DFT results

PdLiH(110) surface (P4/mmm), 21.4 Å thin film by hybrid DFT (HSE06) → computed bandgap 0.00 eV
Zn₅S₃Se₂(100) surface (Imm2), 7.7 Å thin film by hybrid DFT (HSE06) → computed bandgap 3.37 eV
La₂I₅(110) surface (P2₁/m), 7.7 Å thin film by hybrid DFT (HSE06) → computed bandgap 0.93 eV
AlKSeS (C2) by PBEsol+D3(BJ) → computed bandgap 3.10 eV